- hydrogenated amorphous silicon-carbon alloy (a-SiC:H) with 42 at.% H (model composition Si40C44H60), one Xe atom, at one cell's bottleneck, in a ring of 9 Si and 9 C atoms, centred 1.31 Å from the nearest atom of the undisturbed glass, closest contact Xe to H 2.27 Å: rev-vdW-DF2 on r²SCAN+rVV10 geometries (remark: not checked against measurements; the glass is a bond-switching model) barrier to permeation (highest point of the easiest path through the glass, relative to the free gas) 3.58 eV, barrier to diffusion (highest point of the easiest path through the glass, relative to the lowest site) 3.97 eV
- balanced reaction Ru(PF3)5(g) + 15 CH3CH2OH(g) ⟶ Ru(s) + 15 HF(g) + 5 PH3(g) + 15 CH3CHO(g): optB88-vdW//rev-vdW-DF2 (remark: this method missed its lab check, putting depositions too far uphill) reaction free energy with each gas at 1 bar (400 °C) -0.37 eV
- gaseous GaCl(NH2), name: amidochlorogallium: G0W0@ωB97X-D3(BJ)//ωB97X-D3(BJ) (remark: not checked against measurements) binding energy of occupied level 7 (counted from the highest, with levels of like energy grouped) 15.2 eV, binding energy of occupied level 8 (counted from the highest, with levels of like energy grouped) 15.8 eV, binding energy of occupied level 9 (counted from the highest, with levels of like energy grouped) 16.8 eV, binding energy of occupied level 10 (counted from the highest, with levels of like energy grouped) 24.5 eV, binding energy of occupied level 11 (counted from the highest, with levels of like energy grouped) 26.0 eV, binding energy of occupied level 12 (counted from the highest, with levels of like energy grouped) 26.8 eV
- alpha-Al2O3 (space group R-3c, no. 167), point defect Ta_{i}, charge 0, spin 1/2, about C1 symmetry: PBEsol on HSE06 geometries net spin on all the Al atoms 0.09 electrons, net spin on all the O atoms 0.28 electrons, net spin on all the Ta atoms 0.63 electrons
- Cu (space group Fm-3m), cleavage through a sheet of P on Cu sites in the (100) plane, 3.92 P per nm² or 1 per 4 primitive cells of the plane, neutral cell, cut between atomic planes 1.79 Å apart: r²SCAN+rVV10 on r²SCAN geometries (remark: not checked against measurements) relaxed work of separation (both faces together) 3.51 J/m²
- amorphous In-Zn oxide (In:Zn = 5:1), O atom (bonded to 4 In; 3.06 Å from the defect) at interstitial H (charge -1; as H on metal; nearest metals In at 1.8 Å, In at 2.3 Å, In at 2.4 Å, In at 3.6 Å and In at 3.7 Å): r2SCAN (remark: such values missed their lab check; a learned potential made the glass; usually not the lowest form at this charge; includes a lasting rearrangement of the glass) quadrupole coupling C_Q of ¹⁷O 2.08 MHz, field-gradient asymmetry η 0.52
- clean Ni(111), ordered monolayer of the amine C18H39N (R-NH2 → RNH2*, R = octadecyl), 3.85 molecules per nm², 1 per cell: rev-vdW-DF2 (remark: not checked against measurements; uncertain by about 0.2 μB) change in the ferromagnetic slab's spin moment on coating -0.2 μB per molecule
- wurtzite AlN (space group P63mc, no. 186), (B_{Al}–Zr_{Al}) defect complex, charge +1, atom: N with 1 B at 1.68 Å, 2 Al at 1.94 to 1.95 Å and 1 Zr at 2.07 Å, 1.7 Å from the defect: r²SCAN ΔSCF (remark: such values missed their lab check) core-level N 1s binding-energy shift (relative to the perfect crystal) 0.64 eV, initial-state part of the N 1s shift (relative to the perfect crystal) 0.97 eV, final-state (screening) part of the N 1s shift (relative to the perfect crystal) -0.33 eV
- hexagonal La2O3, point defect Zn_{La}, charge +2, spin 3/2, about C3v symmetry: r²SCAN on HSE06 geometries (remark: a lower, rearranged state exists; the ground state is unsure) net spin on all the La atoms -0.04 electrons, net spin on all the O atoms 3.05 electrons, net spin on all the Zn atoms -0.01 electrons
- zinc-blende GeSi (space group F-43m, no. 216), point defect Pt_{Si}: HSE06 (remark: unreliable, as a larger cell changes the relaxation energy greatly) relaxation energy (hole capture at charge -1) 0.12 eV
- monoclinic ZrO2 (space group P21/c), N on O's site next to N on O's site, charge +2, spin 1, on the O site with 3 Zr at a mean 2.09 Å and the O site with 3 Zr at a mean 2.09 Å, about C1 symmetry, nucleus: Zr with 6 O at 2.08 to 2.26 Å and 1 N at 2.29 Å, 3.04 Å from the atom with the most spin: DD-PBE0 on HSE06 geometries (remark: the ground state is unsure; the isotropic part is numerically unsure by about 3 MHz; the isotropic part lacks core polarization) isotropic ⁹¹Zr hyperfine coupling a -22.4 MHz
- gaseous GaMe2(NSi2H6), name: (disilylamido)dimethylgallium: G0W0@ωB97X-D3(BJ)//ωB97X-D3(BJ) (remark: not checked against measurements) binding energy of occupied level 14 (counted from the highest, with levels of like energy grouped) 22.0 eV, binding energy of occupied level 15 (counted from the highest, with levels of like energy grouped) 22.2 eV, binding energy of occupied level 16 (counted from the highest, with levels of like energy grouped) 24.9 eV, binding energy of occupied level 17 (counted from the highest, with levels of like energy grouped) 25.9 eV, binding energy of occupied level 18 (counted from the highest, with levels of like energy grouped) 26.1 eV
- the reaction PFO* → PO* + F* on Pt(111): rev-vdW-DF2 P-F distance in the transition state (breaking bond) 2.28 Å, magnitude of the transition state's imaginary frequency (rigid slab) 202 cm-1, net Bader charge on the adsorbate in the transition state -0.14 e, zero-point correction to the forward barrier -0.05 eV
- free-standing (101) slab of polar orthorhombic (Pca21) Hf0.5Zr0.5O2 with 8 cation layers, polar axis c, Hf and Zr in alternate planes, 1×2 cell, with 1 × (F⁻ added on the positive face and O replaced by F on the negative face) per 74 Å² cell: PBEsol on r²SCAN+rVV10 geometries (remark: not checked against measurements; includes the effect of the field from its faces' net charge; the bare film is only metastable) energy change from the bare film (per pair of charges put on the faces, taking up HF and giving off H2O, negative if favorable) -4.476 eV
- initially bare InP(110), after adsorbing 8.2 Br per nm², 1.47 nm² cell: r²SCAN+rVV10 (remark: a rebuilt layer, which a real surface needn't reach; this method missed its lab check on level shifts) shift of the vacuum level from the unmodified surface (against the potential deep in the slab) 1.62 eV
- amorphous SiOCN with 11 at.% H (Si40O40N18C10H14 model), reaction Si-O + HCl → Si-Cl + H-O of one molecule with one Si-O bond, at one 1.62 Å bond picked for a low transition state, with the attacked Si bonded to 3 O and 1 N, and the leaving O to 2 Si at an angle of 111° to the bond: r²SCAN on r²SCAN+rVV10 geometries (remark: barely checked against measurements; the glass is a bond-switching model; probably about 0.2 eV too low, to judge by coupled cluster on molecules; the attacked bond doesn't fully break) transition-state energy (relative to the free gas and the empty glass) 0.82 eV, activation barrier (from the molecule's lowest state beside the bond) 0.94 eV